First-principles data

SG4 gives ZnAl4As4Se [R3m] an orientationally averaged effective hole mass (harmonic average) of 0.282 m_e.
LDA predicts that CdPb2ZnO4 [Imm2] (at 5 GPa) has an orientationally averaged effective hole mass (harmonic average) of 0.866 m_e.
GGA-PBEsol predicts that MgZnPb2P4O16 [C2/m] has an orientationally averaged effective hole mass (harmonic average) of 1.940 m_e.
r²SCAN+D3(BJ) predicts that C5FeO5 [C2/c] (at 0.5 GPa) (remark: doubtful) has an orientationally averaged effective hole mass (harmonic average) of 5.958 m_e.
r²SCAN gives In4GeO4 [Cmc21] an orientationally averaged effective hole mass (harmonic average) of 2.454 m_e.
HSE06+D3 gives C20H20S2 [P-1] (at 1 GPa) (remark: doubtful) an orientationally averaged effective hole mass (harmonic average) of 2.656 m_e.
GGA-PBEsol gives CsRbH2Cl4 [I422] (remark: doubtful) an orientationally averaged effective hole mass (harmonic average) of 1.333 m_e.
r²SCAN predicts that Ba2YInAg2S2Se4 [C2/m] (+0.75% uniaxial strain along [100]) has an orientationally averaged effective hole mass (harmonic average) of 0.523 m_e, an elastic strain energy of 0.256 meV per atom and a uniaxial normal stress (compression negative) of 0.420 GPa.
LDA gives MgCd2Te3 [Cc] an orientationally averaged effective hole mass (harmonic average) of 0.223 m_e.
GGA-PBEsol gives Li2BeSiTe4 [P1] an orientationally averaged effective hole mass (harmonic average) of 0.601 m_e.
TASK gives ScBN2 [R3m] (remark: doubtful) an orientationally averaged effective hole mass (harmonic average) of 0.692 m_e.
r²SCAN gives InGa2Sc3N6 [Amm2] (+2% biaxial strain in the (001) plane) an orientationally averaged effective hole mass (harmonic average) of 0.213 m_e, an elastic strain energy of 6.554 meV per atom and an average of the two in-plane principal stresses (tension taken as positive) of 4.127 GPa.
rVV10 gives C9H7P3 [P-1] (+2% biaxial strain in the (001) plane, other dimensions held) an orientationally averaged effective hole mass (harmonic average) of 2.095 m_e, an elastic strain energy of 0.663 meV per atom and an average of the two in-plane principal stresses (tension taken as positive) of 0.392 GPa.
MS0 gives MgIn2SiN4 [I-42m] (+1.6% biaxial strain in the (001) plane) an orientationally averaged effective hole mass (harmonic average) of 0.900 m_e.
GGA-PBEsol gives LuScTl2Se4 [P2/m] an orientationally averaged effective hole mass (harmonic average) of 0.213 m_e, a Voigt–Reuss–Hill shear modulus of 28.31 GPa, a Young's modulus E in the Hill approximation of 71.03 GPa, a VRH Poisson's ratio of 0.254 and an isotropic aggregate VP of 3.370 km s⁻¹.
GGA-PBEsol predicts that LiNb3O8 [P21/c] (remark: doubtful) has an orientationally averaged effective hole mass (harmonic average) of 2.205 m_e.